At the the study of doping limits (r2SCAN+rVV10, against HSE06's band edges) level, tetragonal ordered ZnTe0.75Se0.25 (I-42m, #121) shows a p-type doping limit above the valence-band top of -0.53 eV and a n-type doping limit below the conduction-band bottom of 0.307 eV.

According to the study of doping limits (r2SCAN+rVV10, against HSE06's band edges), BiO2 (C2/c) has a p-type doping limit above the valence-band top of 0.79 eV.

At the the study of doping limits (r2SCAN, against HSE06's band edges) level, Al2Ge2O7 (P-31m) shows a p-type doping limit above the valence-band top of 2.13 eV and a n-type doping limit below the conduction-band bottom of 1.53 eV.

At the the study of doping limits (r2SCAN+rVV10, against HSE06's band edges) level, tetragonal Zn3As2 (P42/nmc, #137) shows a p-type doping limit above the valence-band top of -0.33 eV and a n-type doping limit below the conduction-band bottom of 0.13 eV.

According to the study of doping limits (r2SCAN+rVV10, against HSE06's band edges), orthorhombic CdMg2Se3 (Cmc21, #36) has a p-type doping limit above the valence-band top of 0.18 eV, a n-type doping limit below the conduction-band bottom of -0.24 eV and a higher doping limit of 0.18 eV.

According to the study of doping limits (r2SCAN, against HSE06's band edges), monoclinic LaLiSe2 (P21/c, #14) has a p-type doping limit above the valence-band top of 0.03 eV, a n-type doping limit below the conduction-band bottom of -0.02 eV and a lower doping limit of -0.02 eV.

At the the study of doping limits (r2SCAN, against HSE06's band edges) level, CdZn3O4 (I-42m) shows a p-type doping limit above the valence-band top of 0.16 eV and a n-type doping limit below the conduction-band bottom of -1.89 eV.

According to the study of doping limits (r2SCAN+rVV10, against HSE06's band edges), hexagonal GaTe has a p-type doping limit above the valence-band top of -1.15 eV.